Computed values

[r2SCAN+D3(BJ)-ATM] SnSi5C4Ge2 (space group Pmm2): electronic DOS in a window of about ±0.4 eV centered on the Fermi energy = 0.106 states/eV per atom
[HSE] CuAu5Mn (space group No. 123), neutral interstitial carbon, supercell size: 28 atoms: electronic DOS in a window of about ±0.4 eV centered on the Fermi energy = 0.256 states/eV per atom, near-E_F spin polarization = 6.20 %, M_tot per cell = 17.71 μB, maximum site-projected spin moment = 4.577 μB
[GGA-PBEsol] AlZnCuNi (space group No. 99): electronic DOS in a window of about ±0.4 eV centered on the Fermi energy = 0.350 states/eV per atom
[vdW-DF2] Zr3Li (space group No. 139): electronic DOS in a window of about ±0.4 eV centered on the Fermi energy = 1.085 states/eV per atom
[optB88-vdW] Sn2BaGe2 (space group No. 139), strontium substitutional on barium, substituted fraction x = 1/5: electronic DOS in a window of about ±0.4 eV centered on the Fermi energy = 0.389 states/eV per atom
[r2SCAN+rVV10] AlCo2Ge (space group No. 225), silicon substitutional on aluminum, substituted fraction x = 1/8: electronic DOS in a window of about ±0.4 eV centered on the Fermi energy = 0.274 states/eV per atom, near-E_F spin polarization = 38.81 %, M_tot per cell = 11.48 μB, maximum site-projected spin moment = 0.853 μB
[LDA] HfZr2Ti5N8 (space group R3m), C substituting for N (site 3 of 8), 12.5% C: electronic DOS in a window of about ±0.4 eV centered on the Fermi energy = 0.372 states/eV per atom
[rev-vdW-DF2] AgPt3 (space group No. 139), lead substitutional on silver, dopant: Pb, 20%: electronic DOS in a window of about ±0.4 eV centered on the Fermi energy = 1.081 states/eV per atom
[LDA] PtPdGe (space group No. 157): electronic DOS in a window of about ±0.4 eV centered on the Fermi energy = 0.239 states/eV per atom
[r2SCAN+rVV10] strontium hexaferrite (SrFe12O19), neutral iron vacancy defect (site 1 of 5), supercell size: 64 atoms: electronic DOS in a window of about ±0.4 eV centered on the Fermi energy = 0.309 states/eV per atom, near-E_F spin polarization = 43.78 %, M_tot per cell = 112 μB, maximum site-projected spin moment = 4.109 μB
[optPBE-vdW] PtCo2FeN (space group No. 123): electronic DOS in a window of about ±0.4 eV centered on the Fermi energy = 0.971 states/eV per atom, near-E_F spin polarization = -54.86 %, maximum site-projected spin moment = 2.664 μB
[GFN1-xTB (tight binding)] Chevrel-phase Mo6NaSe8: electronic DOS in a window of about ±0.4 eV centered on the Fermi energy = 0.818 states/eV per atom
[HISS] PdIr2Y3 (space group No. 65), cobalt substitutional on iridium, dopant: Co, 12.5%: electronic DOS in a window of about ±0.4 eV centered on the Fermi energy = 0.353 states/eV per atom, near-E_F spin polarization = 1.55 %, M_tot per cell = 1.258 μB, maximum site-projected spin moment = 1.872 μB
[HSE] AgSn4Sb5 (space group I4/mmm), Ge substituting for Sn (site 2 of 2), 1 in 20 (remark: doubtful: the cells may differ in a second way, such as a distortion that only some of them made, so their differences needn't come from the stated change): electronic DOS in a window of about ±0.4 eV centered on the Fermi energy = 0.410 states/eV per atom
[r²SCAN] AlRu4TaTi2 (space group No. 123): electronic DOS in a window of about ±0.4 eV centered on the Fermi energy = 0.166 states/eV per atom
[r²SCAN] AuNiTaTi (space group No. 99): electronic DOS in a window of about ±0.4 eV centered on the Fermi energy = 0.494 states/eV per atom
[LDA] CaAg2Ga2 (space group P4/nmm), neutral Ga vacancy (4-fold site), 30-atom cell: electronic DOS in a window of about ±0.4 eV centered on the Fermi energy = 0.467 states/eV per atom
[HSE] HfPdGe (space group P63mc): electronic DOS in a window of about ±0.4 eV centered on the Fermi energy = 0.205 states/eV per atom
[LDA] CoCr7Mo2Sc2 (space group No. 4), intermediate pair: electronic DOS in a window of about ±0.4 eV centered on the Fermi energy = 1.079 states/eV per atom
[EV93] Al3ZnMg3Ge2 (space group No. 157), neutral aluminum vacancy defect, supercell size: 27 atoms: electronic DOS in a window of about ±0.4 eV centered on the Fermi energy = 0.292 states/eV per atom
[GGA-PBEsol] Al3Ru2 (space group No. 139), gold substitutional on ruthenium, substituted fraction x = 1/18: electronic DOS in a window of about ±0.4 eV centered on the Fermi energy = 0.280 states/eV per atom
[GGA-PBEsol] Ca3MgN (space group Pm-3m), O substituting for N, 1 in 7: electronic DOS in a window of about ±0.4 eV centered on the Fermi energy = 0.668 states/eV per atom
[HSE] Pd6AgBi (space group P4/mmm): electronic DOS in a window of about ±0.4 eV centered on the Fermi energy = 0.493 states/eV per atom
[GGA-PBEsol] Cu2Co5 (space group No. 156): electronic DOS in a window of about ±0.4 eV centered on the Fermi energy = 0.869 states/eV per atom, near-E_F spin polarization = -49.39 %, maximum site-projected spin moment = 1.645 μB